Simulation summary

- the reaction CH3CC* → CH3C* + C* on Ir(111): rev-vdW-DF2 (remark: this method missed its lab check; the saddle has no imaginary mode on a rigid slab; the barrier may be too low, as DFT didn't follow the whole path) activation barrier from the adsorbed reactant 0.71 eV
- amorphous In-Ga-Zn oxide (In:Ga:Zn = 1:1:2), O atom (bonded to 2 In and 1 Zn at 1.85 to 2.13 Å), defect-free, quenched sample 2: LAK on r2SCAN geometries (remark: such values missed their lab check; a learned potential made the glass) quadrupole coupling C_Q of ¹⁷O 5.38 MHz
- the gas-phase ligand exchange ScCl3 + AlI3 → ScCl2I + AlClI2: CCSD(T)//ωB97X-D3(BJ) (remark: not checked against measurements) reaction enthalpy at 298 K 0.9 kJ/mol
- oxygen interstitial defect in a-In-Zn-O, In/Zn = 1/3: HISS (remark: a learned potential made the glass; not checked against measurements, and a related check on crystals missed) standard deviation over sites of the transition level (0/-2) 0.16 eV, standard deviation over sites of the transition level above valence band (0/-2) 0.18 eV
- Al-terminated D022 Al3Ta(001) with a flat, clean surface, primitive surface unit cell: PBEsol + Boltzmann transport (remark: the same calculation in r2SCAN missed its lab check on pure metals) diffuseness 1 - p of electron scattering (share of drift momentum lost, 0 if specular) 0.028, added resistivity times thickness per surface of a thick film 2.65 μΩ cm nm, diffuseness 1 - p of electron scattering (share of drift momentum lost, 0 if specular) (before relaxation) 0.015, added resistivity times thickness per surface of a thick film (if it were fully diffuse) 92.87 μΩ cm nm
- (101)-oriented anatase-phase TiO2 with HBr adsorbed on its previously bare surface at an areal density of 1.7 nm⁻², reaction HBr(g) → HBr(surface, split or whole), in-plane supercell area: 1.16 nm2: rev-vdW-DF2//r2SCAN+rVV10 (remark: not checked against measurements) mean reaction energy (from zero up to this coverage) -1.04 eV, mean reaction energy (from 0.9 per nm² up to this coverage) -1.14 eV
- P at the symmetric tilt GB in hcp Ru with boundary plane (11-22) and tilt axis [1-100], substituted for Ru, areal solute concentration 1.06 atoms/nm²: PBEsol + Landauer transport (remark: the same calculation in r2SCAN missed its lab check on pure metals' clean boundaries; may not be converged) specific resistance added to the clean boundary's 0.087 fΩ m², specific resistance 0.481 fΩ m², mean electron reflection probability 44.6 %, Landauer conductance per area 0.9272 ×10¹⁵ S/m²
- amorphous Si3N4 with 4.3 NH2 and 4.3 NH per nm², reaction N-H* + SiMe2(nBu)(NMe2) → N-SiMe2(nBu)* + HNMe2 (SiMe2(nBu)(NMe2) = butyl(dimethylamino)dimethylsilane), 2.33 nm² cell: optB88-vdW//r2SCAN+rVV10 (remark: not checked against measurements; its edge-sharing tetrahedra may be unusually reactive; one patch of a glass that a learned potential made; the slab has a lower form) reaction energy (from the separated reactants to the adsorbed products) -1.24 eV, reaction energy (from the separated reactants to the separated products) -0.73 eV, desorption energy of the gaseous product 0.52 eV